1. FeRh2Ni in P-6m2: DFT-PBEsol (remark: doubtful) DOS near EF (about ±0.2 eV) 1.774 states/eV per atom, mean carrier speed at the Fermi energy 2.543 10⁵ m/s
2. CuPt-ordered InGaP2 in R3m, (11-20) surface, 6.1 Å film: PET-OMAD-S+D3(BJ) (machine-learned potential) E_surf 1.0 J m⁻²